DFT results

With r2SCAN + SOC + a Boltzmann size-effect model, we obtain for hexagonal rhenium diboride (averaged over orientations, single crystal with fully diffuse surfaces) (remark: not checked against measurements; its bulk resistivity comes from a calculation that missed its lab check) an electrical resistivity as a 5 nm thin film at 295 K of 23.8 μΩ-cm, an electrical resistivity as a 10 nm thin film at 295 K of 17.0 μΩ-cm, an electrical resistivity as a 20 nm thin film at 295 K of 13.3 μΩ-cm and an electrical resistivity as a 50 nm thin film at 295 K of 11.0 μΩ-cm. With DFT (PBEsol), we obtain for polar orthorhombic (Pca21) HfO2 with Pb on 3.12% of the cation sites and compensating vacancies on 1.56% of the O sites (stress-free, one quasi-random Hf31PbO63 cell, uniform polarization reversal with the polar and spacer layers swapping roles) (remark: the same calculation in r2SCAN+rVV10 missed its lab check; another path to the same state is lower; real films switch at far lower fields) an intrinsic coercive field for forward switching, from the steepest slope of the energy path of 15.8 MV/cm and an intrinsic coercive field from max. dE/dP along the path, backward switching of 13.8 MV/cm. Calculations on an O atom (bonded to 2 In and 1 Zn; to 3 In and 1 Zn without the defect; 1.89 Å from the defect) at interstitial H (charge +1; as a hydroxyl; nearest metals Zn at 2.5 Å, Zn at 2.5 Å, In at 2.6 Å, In at 2.8 Å and In at 3.1 Å) in amorphous InGaZnO4 with LAK on r2SCAN geometries (remark: such values missed their lab check; a learned potential made the glass; includes a lasting rearrangement of the glass) yield a nuclear quadrupole coupling constant C_Q of ¹⁷O of 4.15 MHz. With HSE06 on r2SCAN geometries, we obtain for an In atom (neighbours O at 2.13, 2.19, 2.20 and 2.37 Å; nearest metal Ga at 3.13 Å; 2.01 Å from the defect) with the most spin in its sphere at an O vacancy (charge +1; the missing O was bonded to 2 In and 1 Ga; nearest metals In at 2.0 Å, Ga at 3.1 Å, In at 3.1 Å, Ga at 3.2 Å and Ga at 3.2 Å) in In-Ga-O in the amorphous phase (In:Ga at. ratio 1:1) (remark: a learned potential made the glass; this form is never the stable one in HSE06) a s-orbital spin population in the atom's PAW sphere of 0.279 electrons, a np↑ − np↓ within the atomic PAW sphere of 0.096 electrons and a d-orbital spin population in the atom's PAW sphere of 0.000 electrons. With harmonic transition-state theory on rev-vdW-DF2, we obtain for the reaction Ir(C2H4)2(Cp)* → Ir(cyclo[CCHCHCHCH])(C2H4)2* + H* on Si-terminated IrSi(011) (axes b < a < c) (remark: this method missed its lab check on barriers; an adsorbed state has a lower form, perhaps behind a barrier) a log10 of the forward rate constant in s⁻¹ at 200 °C of 8.0, a log10 of the forward rate constant in s⁻¹ at 300 °C of 8.7 and a log10 of the forward rate constant in s⁻¹ at 400 °C of 9.3. With r2SCAN+rVV10, we obtain for a surface Ru atom (bonded to 9 Ru, and to I of the adsorbate; 1.2 Å below the adsorbate-free surface's top heavy atom; one of 5 alike) beside reacted SiI4 (split into ISi (on O and Ru) and 3 × I (on Ru)) on (0001) face of ruthenium with 25% of its hcp hollows filled by oxygen in a 2×2 superstructure (coverage 0.99 per nm²) (remark: other products may be lower) a min. Ru-Ru bond distance of 2.57 Å, a maximum Ru–Ru bond length of 2.74 Å and a Ru–I bond length to the adsorbate of 2.75 Å. Calculations on Zn and Ti co-doped wurtzite GaN (25% and 25% of cation sites, respectively) (stress-free, one quasi-random Ga24Zn12Ti12N48 cell) with DFT (r2SCAN) (remark: the same calculation in r2SCAN+rVV10 missed its lab check) yield an ordinary component of the high-frequency dielectric tensor, E ⊥ c of 6.46 and an ion-clamped dielectric constant parallel to c of 6.67. Calculations on Ru on W's site in amorphous WN (mean over sites) with PBEsol on r2SCAN geometries (remark: not checked against measurements; a learned potential made the glass; sites were chosen for an easy hop of the host's atom) yield a ΔE‡ for the hop into a neighboring W vacancy of 0.77 eV. With r2SCAN+rVV10, we obtain for a surface Hf atom (bonded to 6 O, and to Cl of the adsorbate; 1.6 Å below the adsorbate-free surface's top heavy atom; one of 3 alike) beside reacted Si2Cl6 (split into Cl5Si2 (on Hf and O) and Cl (on Hf)) on hydroxylated monoclinic HfO2(-111), with 2.3 terminal OH and 2.3 bridging OH per nm² (coverage 0.76 per nm²) (remark: other products may be lower) a Hf-O bond length (min) of 2.00 Å, a largest bond length d(Hf–O) of 2.51 Å and a Hf–Cl bond length to the adsorbate of 2.67 Å. Calculations on an O atom (bonded to 2 In, 1 Ga and 1 Zn; 2.83 Å from the defect) at interstitial H (charge -1; as a hydroxyl; nearest metals Ga at 2.4 Å, In at 2.4 Å, In at 2.7 Å, Ga at 2.9 Å and In at 2.9 Å) in amorphous In-Ga-Zn oxide (In:Ga:Zn = 5:1:3) with HSE06 on r2SCAN geometries (remark: such values missed their lab check; a learned potential made the glass; the structure isn't a minimum in HSE06; metals trap two of the electrons, and in HSE06 such forms are almost never as stable as charge +1; includes a lasting rearrangement of the glass) yield a nuclear quadrupole coupling constant C_Q of ¹⁷O of 4.29 MHz. Calculations on pseudomorphic Ta on Pt(100) (3 monolayers) with r2SCAN+rVV10 (remark: the program warned about an electronic state) yield an electron work function of 4.99 eV, a shortest interfacial bond length to substrate Pt of 2.79 Å, a q_Bader per atom (first layer) of 0.63 e, a size of the outermost atomic layer's Hirshfeld spin moment, per atom of 0.00 μ_B and a first moment of the top layer's d-projected DOS relative to EF of 1.08 eV. With ωB97M-V//r2SCAN+rVV10, we obtain for the reaction O-[C6H15Si]* + HfCp(NMe2)3 → O-Hf(C5H5)(NMe2)2* + [C6H15Si]NMe2 (HfCp(NMe2)3 = (cyclopentadienyl)tris(dimethylamido)hafnium) at a full inhibitor layer of butyl(dimethylamino)dimethylsilane (bound by SiMe2(nBu)(NMe2) + H* → SiC6H15* + C2H7N; 2.1 per nm²), less one molecule per cell, on OH-terminated amorphous SiO2 (4.1 OH nm⁻²) (1.45 nm² cell) (remark: not checked against measurements; from a constrained structure, not a true saddle; one patch of a glass that a learned potential made; the slab has a lower form) an apparent activation energy relative to the separated reactants of 0.52 eV and a surface reaction barrier starting from the adsorbed state of 1.60 eV. With HSE06 on r2SCAN geometries, we obtain for an O atom (bonded to 4 In; 2.68 Å from the defect) at an O vacancy holding one H (charge +1; as H on metal; the missing O was bonded to 4 In; nearest metals In at 1.9 Å, In at 2.2 Å, In at 2.3 Å, In at 2.5 Å and In at 3.7 Å) in amorphous In2O3 (a-In2O3) (remark: such values missed their lab check; a learned potential made the glass) a nuclear quadrupole coupling constant C_Q of ¹⁷O of 3.33 MHz. Calculations on the aqueous half-reaction [Ce(C4H4O6)(H2O)6]²⁺ + e⁻ ⇌ [Ce(C4H4O6)(H2O)6]⁺ (ligand, in any protonation state: L-tartrate) with ωB97M-V/SMD//B3LYP-D4 with 12 explicit outer waters (remark: the method's mean absolute error on like measurements is 0.19 V) yield a standard redox potential (vs. SHE) of 1.69 V. Calculations on V_O with 2 added H near the a-Al2O3/a-InGaZnO4 interface (0.2 Å into the amorphous InGaZnO4 from interface 1) with TASK (remark: one site in one model; shallow levels aren't counted; the passivant doesn't stay bonded at the defect; its depth differs with its charge) yield a stable charge state at the a-InGaZnO4 VBM of 4 e and an equilibrium defect charge in the n-type limit, EF = EC of amorphous InGaZnO4 of 2 e. With r2SCAN-D4//ωB97X-D3(BJ), we obtain for the gas-phase dissociative ionization e⁻ + SiCl3(NEtMe) → SiCl3⁺ + NEtMe + 2 e⁻ (remark: not checked against measurements) a thermochemical threshold at 0 K of 11.73 eV. With optB88-vdW//rev-vdW-DF2, we obtain for Al(CH3)3 adsorbed on the Al-terminated Al3Ti(110) surface (remark: the same calculation in rev-vdW-DF2 missed its lab check; some starts fell apart, so it may be short-lived) an adsorption energy E_ads (negative = bound) of -0.89 eV and a formation energy relative to Al(s), CH4(g) and H2(g) of 0.93 eV. Calculations on a Hg-for-Ga substitution (Hg_Ga) in beta-gallium sesquioxide [C2/m] (on the Ga site with 6 O neighbours at a mean 2.00 Å, net spin 2 μB at charge +1 and 1 μB at charge 0) with HISS (remark: such values missed their lab check) yield an emission linewidth at 0 K for electron capture by the +1 charge state of 0.48 eV. Calculations on an In atom (neighbours O at 2.15, 2.19, 2.21, 2.22, 2.36 and 2.40 Å; nearest metal In at 3.22 Å; 3.24 Å from the defect) at interstitial H (charge 0; as H on metal; nearest metals Zn at 1.7 Å, Zn at 1.9 Å, Zn at 2.5 Å, Zn at 3.1 Å and Zn at 3.1 Å) in amorphous In-Zn oxide (In:Zn = 1:1) with LAK on r2SCAN geometries (remark: a learned potential made the glass; the structure isn't a minimum in HSE06; this form is never the stable one in HSE06) yield a s-orbital spin population in the atom's PAW sphere of -0.001 electrons, a np↑ − np↓ within the atomic PAW sphere of -0.002 electrons and a d-orbital spin population in the atom's PAW sphere of 0.000 electrons. With ωB97M-V/SMD//B3LYP-D4, we obtain for the second TS in the aqueous In-N bond-breaking reaction between H3PO4 and the In(OH)2(H2O)-NHIn(OH)2(H2O) cluster model of InN (3 further explicit waters, etchant at 1 mol/L, a path on which the metal first binds the new group; at this point: In-O forms) a Wiberg bond index of the In–N bond to the leaving group of 0.44, an IAO charge on the central In atom of 1.57 e, an IAO partial charge of the leaving nitrogen atom of -1.00 e and a WBI(In–O, forming) of 0.12. With r2SCAN+rVV10, we obtain for a perovskite SrTiO3 supercell of 4 formula units with 1 Ti replaced by Ca and 1 O removed (lowest arrangement found, stress-free, space group Cm) (remark: not checked against measurements; the perovskite cell is partly reconstructed) a proportion of the valence band edge derived from oxygen states of 0.95 and a Ti character of the CBM of 0.95. Calculations on Au6 adsorbed on clean wurtzite ZnO(10-10) (unreacted with the surface) with r2SCAN+rVV10 (remark: this method missed its lab check; a larger cell may hold a lower, longer shape) yield an energy of the heaped or upright form less the flat-lying form of -0.10 eV. With DFT (r2SCAN), we obtain for Nb_Hf in the TiN(001)/m-HfO2(010)/TiN(001) stack (3.1 Å from the electrode's outer plane at interface 1, in the monoclinic HfO2, at a site bonded to 7 O, 9.4×10¹³ per cm²) (remark: one site in one model; includes another atom's leaving its site; includes a wider rearrangement of the stack; another form of the defect shifts it differently; only its sign was checked against measurements) a change in n-type Schottky barrier height, ΔSBH_n (positive with rising EWF) of 0.19 eV. With DFT (PBEsol), we obtain for the band of the C-C stretch of CH bonded to two C and Hf (the higher in wavenumber of 2 such; 2 modes per cell) at the reacting site after the step N-H* + HfCp(NMe2)3 → N-Hf(C5H5)(NMe2)2* + HNMe2 on β-Si3N4(0001) with NH2 and NH coverages of 6.0 and 6.0 nm⁻² (1.5 nm² cell) (remark: such values missed their lab check in r2SCAN+rVV10; the product may have lower forms) a harmonic freq. (intensity-weighted avg.) of 1377 cm⁻¹. Calculations on pyridine adsorbed on Si(111), with one CH3 on each top Si atom (coverage 0.87 per nm², intact) with r2SCAN+rVV10 (remark: not checked against measurements) yield an adsorption energy (negative if bound) of -0.34 eV. Calculations on an O vacancy near the interface of orthorhombic Hf0.5Zr0.5O2(100) on amorphous SiO2 (1.8 Å into the amorphous SiO2 from interface 1, total charge 0, reaction: Si-Si + H2 → Si-H + H-Si) with r2SCAN + harmonic transition-state theory (remark: one path at one site in one model; the products have a lower arrangement; only H's modes are counted; no tunnelling; not checked against measurements) yield a kH/kD for the reverse reaction at 125 °C of 2.9 and a kH/kD for the reverse reaction at 400 °C of 2.0. Calculations on gaseous GeMe3(iPr)⁺ (doublet, cation of: isopropyltrimethylgermane) with ωB97X-D3(BJ) yield a Hirshfeld charge on Ge of 0.52 e, a q_Hirshfeld per Me ligand of 0.03 e, a Hirshfeld (stockholder) charge of the propan-2-yl group of 0.40 e, a Hirshfeld spin density on Ge of 0.19, a Hirshfeld spin population on each methyl ligand of 0.04 and a Hirshfeld spin population on the isopropyl ligand of 0.71. With DFT (r2SCAN), we obtain for a free-standing 1.24 nm thick (111) film of NiSi2 (nickel disilicide) [Fm-3m] (12 atomic layers, both faces Si-terminated and cut 0.78 Å above the next Ni layer, with 8 O atoms/nm² adsorbed in an ordered layer on the top face, 300 K, current along [10-1]) (remark: not checked against measurements) a Sharvin conductance per unit width with EF shifted by -0.2 eV of 4.43 G₀/nm, a Sharvin conductance per unit width with EF shifted by -0.1 eV of 5.35 G₀/nm, a Sharvin conductance per unit width with EF shifted by +0.1 eV of 7.00 G₀/nm and a Sharvin conductance per unit width with EF shifted by +0.2 eV of 6.84 G₀/nm. With harmonic transition-state theory on rev-vdW-DF2, we obtain for the reaction Ti(NH)F* → TiNF* + H* on N/Ti-terminated TiN(100) (remark: this method missed its lab check on barriers; the barrier may be too low, as DFT didn't follow the whole path) a log10 of the forward rate constant in s⁻¹ at 200 °C of 2.9, a log10 of the forward rate constant in s⁻¹ at 300 °C of 4.6, a log10 of the forward rate constant in s⁻¹ at 400 °C of 5.8 and a log10(k_rev/s⁻¹) at 300 °C, per site at unit coverages of 12.9. With hybrid DFT (HSE06), we obtain for amorphous indium gallium zinc oxide (In:Ga:Zn = 3:1:2 in atomic ratio) with interstitial hydrogen (mean over sites) (remark: a learned potential made the glass; not checked against measurements; some of its traps are shallow in r2SCAN, and may ionise in a larger cell) an energy change from the hydride to a hydroxyl with two neighboring trapped electrons at charge -1 of -0.24 eV. Calculations on Ti on Si's site in 4H-SiC [P63mc] (on the quasi-cubic site of Si, net spin 0 μB at charge 0 and 1 μB at charge -1) with DFT (r2SCAN) (remark: one charge would lose its carrier to a band; such energies were too low in their lab check) yield a vertical photoionization energy for electron emission from charge state -1 of 0.22 eV and a vertical emission energy for radiative capture of a hole by the defect in charge state -1 of 2.39 eV. With r2SCAN+rVV10, we obtain for a free-standing (110) film of 10 cation layers cut from rock salt (Fm-3m) MgO (2×2 cell, with 3 H2O taken up on each face per 50 Å² cell) (remark: not checked against measurements; sensitive to the arrangement of H) a mean bond length of oxygen with 4 cation neighbours on the face of lower vacuum level E_vac of 1.95 Å, a ⟨q_Bader⟩ of O bound to 4 cations at the lower-E_vac surface of -1.62 e, a mean d(cation–OH) for OH bonded to 2 cations on the face with lower E_vac of 1.98 Å, an average Bader charge of OH bridging 2 cations on the termination with the lower vacuum level of -0.83 e, a mean d(cation–OH) for OH bonded to 3 cations on the face with lower E_vac of 2.04 Å and an average Bader charge of OH bridging 3 cations on the termination with the lower vacuum level of -0.86 e.